Computed values

| Formula | Symmetry | Method | Energy of mixing from LiAgAl2Se4 and LiAgSc2Se4 in the I-4 structure [meV/atom] |
|---|---|---|---|
| LiAgScAlSe4 | I-4 | r2SCANh | 3.650 |